Calculated properties

B19 TiPd, ε_biax = +1.2% in the (100) plane
functional: PBEsol
remark: without LO-TO splitting
highest zone-center phonon frequency: 245 cm-1

tetragonal thallium aluminum sulfide TlAlS₂ [I4/mcm]
functional: PBEsol
lowest optical phonon at the zone centre (negative if imaginary): -50.94 cm⁻¹